DFT results

K2Rb2OCl2 in I4/mmm
functional: r2SCAN+rVV10
energy of formation: -1.80 eV per atom

K3SbO4 in P-1
functional: r2SCAN+rVV10
energy of formation: -1.79 eV per atom

SrCa3Cu4N4 in Imm2
functional: r²SCAN
energy of formation: -0.61 eV per atom

RuCoP2 in P21
functional: r²SCAN
energy of formation: -0.59 eV per atom